DFT results

Task: estimate the PBE result for Sn3GeSi2N8 (space group No. 6).
Answer: calculated band gap 1.23 eV

Q: What does HSE06@PBE give for a sheet of SnPtS2Se2 (space group Pm) (2 layers)?
A: The calculated band gap is 1.36 eV.

Task: estimate the optB88-vdW result for Sr2HfZrO6 (space group No. 87).
Answer: calculated band gap 3.88 eV

Q: What does PBEsol give for HfNbCN(11-20) (space group No. 156) (film thickness 6.2 Å)?
A: The calculated band gap is 0.00 eV.